DFT results

Sc₃Ag₂C (No. 65)
functional: r2SCAN
elastic constant (C44): 22.2 GPa
elastic constant (C55): 46.8 GPa
elastic constant (C66): 9.1 GPa

Ta₇Mo (No. 12)
functional: r2SCAN
elastic constant (C44): 64.5 GPa
elastic constant (C55): 73.2 GPa
elastic constant (C66): 67.7 GPa
elastic constant (C15): 3.0 GPa
elastic constant (C25): 0.4 GPa
elastic constant (C35): -0.2 GPa

Sr3Au4Si4 (Immm)
functional: r2SCAN
elastic constant (C11): 144 GPa
elastic constant (C12): 42.3 GPa
elastic constant (C13): 66.4 GPa
elastic constant (C22): 101 GPa
elastic constant (C23): 60.7 GPa
elastic constant (C33): 142 GPa

LiOsF₆ (No. 148)
functional: r2SCAN
elastic constant (C15): -0.1 GPa